At the r²SCAN with spin–orbit coupling level, monoclinic C2H3ON5 (P21/m) shows a SOC-induced valence-band spin splitting of 0.00 meV, a k-linear spin-splitting coefficient of the valence band of 0.00 eV Å, a SOC-induced conduction-band spin splitting of 0.00 meV and a spin-splitting strength α in the conduction band of 0.00 eV Å.